DFT results

Within r2SCAN meta-GGA, a (110) slab of Al1 Ga1 Mg1 S4 (I-4) is found to have a surface energy of 0.7 J/m2. Within r2SCAN meta-GGA, a (210) slab of Mo1 Te4 Ti4 (I4/m) is found to have a surface energy of 0.3 J/m2. A (110) slab of Al16 Os7 Sc6 (Fm-3m) was studied in r2SCAN+rVV10, where its surface energy equals 2.1 J/m2. The (110) surface of HfMo (Pm-3m) was studied in r2SCAN+rVV10, where its surface energy equals 2.4 J/m2. Within r2SCAN meta-GGA, a (11-21) slab of Al2 Nd1 Pt3 (P6/mmm) is found to have a surface energy of 1.5 J/m2. A (110) slab of Ag1 Cd2 In1 Se4 (I-42m) was studied in r2SCAN+rVV10, where its surface energy equals 0.5 J/m2. A (110) slab of ordered Hg0.25Cd0.75S (P-43m) was studied in r2SCAN+rVV10, where its surface energy equals 0.5 J/m2. Within DFT-LDA, a (103) slab of N1 O1 Ti3 (Imm2) is found to have a surface energy of 1.9 J/m2. Within r2SCAN meta-GGA, a (010) slab of ordered YSe0.75S0.25 (Cmmm) is found to have a surface energy of 0.6 J/m2. A (11-26) slab of Gd2 La1 Ni9 (R-3m) was studied in r2SCAN meta-GGA, where its surface energy equals 1.6 J/m2. The (211) surface of ZnAl2S4 (I-4) was studied in r2SCAN meta-GGA, where its surface energy equals 0.8 J/m2. A (001) slab of Ag1 Sb3 Sn2 (Cc) was studied in r2SCAN meta-GGA, where its surface energy equals 0.4 J/m2. A (010) slab of Cl5 Cu1 K2 (Pnma) was studied in r2SCAN+rVV10, where its surface energy equals 0.2 J/m2. A (103) slab of chalcopyrite MgGeAs2 was studied in DFT (PBEsol), where its surface energy equals 0.7 J/m2. The (310) surface of MgZn2S3 (Cmc21) was studied in r2SCAN+rVV10, where its surface energy equals 0.7 J/m2. Within r2SCAN meta-GGA, a (110) slab of O32 Sn7 Tc1 W8 (C2) (remark: perhaps lowered by a distortion) is found to have a surface energy of 0.4 J/m2.